Formula; Space group; Functional; Remark; Alloy formation enthalpy from the P4/mbm parent compounds Y2Co2In and Y2Co2Ga [meV per atom]; Hill-averaged Poisson ratio; Longitudinal wave velocity of the polycrystalline aggregate [km s⁻¹]; Transverse elastic wave velocity in the polycrystal [km s⁻¹]; Debye temperature from elastic wave velocities [K]
Y4Co4InGa; P4/m, #83; r²SCAN; doubtful: it relaxed to a cell whose proportions differ from the given one's by over 8%; -0.434; 0.295; 4.281; 2.309; 283.1